RuMo$_2$Se$_4$ (P-1), vacant Mo site (Va$_{\mathrm{Mo}}$), 2i site at (0.26, 0.46, 0.59); r2SCAN with HSE06 band edges (remark: further charges may be stable); zero phonon line (hole capture at charge -2): 0.55 eV; relaxation energy (hole capture at charge -2): 0.09 eV; mean phonon energy (hole capture at charge -2): 21 meV; lower bound on the Huang Rhys factor (hole capture at charge -2): 4.2; classical barrier to nonradiative capture (hole capture at charge -2): 0.61 eV; emission peak if radiative (hole capture at charge -2): 0.46 eV
Sr$_3$Pd$_2$Sb$_4$ (010) surface (C2/m), Sr$_3$Pd$_2$Sb$_4$ termination above Sr$_3$Pd$_2$Sb$_4$; r2SCAN+rVV10; tensile surface stress averaged over directions: -0.1 N/m
MgPt$_3$O$_6$ (Cmmm), C incorporated on the O sublattice (C$_{\mathrm{O}}$), defect at 8p (0.21, 0.37, 0), chemical potentials at which the host's decomposition phases coexist; r2SCAN with HSE06 band edges (remark: further charges may be stable); formation energy with Fermi level in mid gap: 4.81 eV
AgCu$_2$NbSe$_4$ (P-42m), Se interstitial (Se$_{\mathrm{i}}$); r2SCAN+rVV10 with HSE06 band edges; unpaired electrons (charge +1): 1; unpaired electrons (charge 0): 0.00; unpaired electrons (charge -1): 1
monoclinic HfO2 (P21/c), Ca on Hf's site next to Ca on Hf's site; HSE06 (remark: the host may rearrange around Ca_Hf–Ca_Hf(-2)); net spin moment (charge -2): 0 μB
alpha-TeO2 (P41212), (101) surface, ending in Te over O, from the bulk band edges; r2SCAN; ionization energy: 6.50 eV
2H-WSe2 (P63/mmc), Re on W's site; r2SCAN+rVV10 with HSE06 band edges; zero phonon line (hole capture at charge 0): 1.07 eV; relaxation energy (hole capture at charge 0): 0.23 eV; mean phonon energy (hole capture at charge 0): 16 meV; lower bound on the Huang Rhys factor (hole capture at charge 0): 14.1; classical barrier to nonradiative capture (hole capture at charge 0): 0.77 eV; emission peak if radiative (hole capture at charge 0): 0.84 eV
Ba$_2$LaNbO$_6$ (C2/m), La-on-Nb antisite (La$_{\mathrm{Nb}}$); r2SCAN with HSE06 band edges (remark: further charges may be stable); zero phonon line (electron capture at charge -1): 3.25 eV; relaxation energy (electron capture at charge -1): 0.47 eV; mean phonon energy (electron capture at charge -1): 61 meV; lower bound on the Huang Rhys factor (electron capture at charge -1): 7.8; classical barrier to nonradiative capture (electron capture at charge -1): 4.07 eV; emission peak if radiative (electron capture at charge -1): 2.78 eV